Calculated properties

| compound | system | method | remark | result |
|---|---|---|---|---|
| hydroxylated (101) surface of α-cristobalite SiO2, 4.9 OH nm⁻², all single silanols | reaction O-H* + PO(OMe)3 → O-PO(OMe)2* + MeOH (first ligand exchange), 1.63 nm² cell | transition-state theory on ωB97M-V//r²SCAN+rVV10 | r2SCAN+rVV10 missed its lab check on barriers | log rate (base 10, s⁻¹ per free site) with the gas at 1 Torr as the initial state, at 200 °C -10.8; log rate (base 10, s⁻¹ per free site) with the gas at 1 Torr as the initial state, at 300 °C -9.2; log rate (base 10, s⁻¹ per free site) with the gas at 1 Torr as the initial state, at 400 °C -8.0; log10 of the rate constant in s⁻¹ from the adsorbed state at 100 °C -14.9; log10 of the rate constant in s⁻¹ from the adsorbed state at 200 °C -9.3; log10 of the rate constant in s⁻¹ from the adsorbed state at 300 °C -5.7 |
| Si(110), with one H on each top Si atom | etch step (*Si)(*SiH)SiF2 + HF(g) → (*Si)SiF3 + *SiH2 (HF breaking the Si-Si chain bond; once the site has reacted with 1 HF), 1.25 nm² cell | transition-state theory on HSE06-D3(BJ)//r²SCAN+rVV10 | r2SCAN+rVV10 missed its lab check on barriers | log10 of the rate of passage through the TS in s⁻¹ per free site from the gas-phase reactant at 1 Torr and 25 °C -15.9; log10 of the rate of passage through the TS in s⁻¹ per free site from the gas-phase reactant at 1 Torr and 250 °C -8.0; log10 of the rate of passage through the TS in s⁻¹ per free site from the gas-phase reactant at 1 Torr and 600 °C -3.7; log10 of the rate constant in s⁻¹ for reaction from the adsorbed state at 25 °C -10.6; log10 of the rate constant in s⁻¹ for reaction from the adsorbed state at 250 °C -1.2 |